{"formula": "SiHCl adsorbed on Si-terminated IrSi(011) (axes b < a < c)", "xc": "rev-vdW-DF2", "remark": "this method missed its lab check", "ΔE_f (vs. SiH4(g), HCl(g), H2(g)) [eV]": -2.31}
{"formula": "interstitial O in amorphous In-Ga-Zn oxide (In:Ga:Zn = 1:2:1)", "case": "at a site where it rests at charge 0 as a peroxide ion, with O bonded to Zn at 2.04 Å, Zn at 2.04 Å, Zn at 2.05 Å, and O bonded to Ga at 2.01 Å, In at 2.20 Å, Fermi level at the conduction band minimum, against ½O2", "xc": "HSE06 (relaxed in HSE06)", "remark": "a learned potential made the glass; not checked against measurements, and a related check on crystals missed; one site in one model; includes a lasting rearrangement of the glass", "formation energy in charge state -2 [eV]": -1.53}